BaP2B2O7 in #166
functional: OFR2
remark: doubtful: it includes the strain energy of another functional's geometry
formation energy: -2.3 eV/atom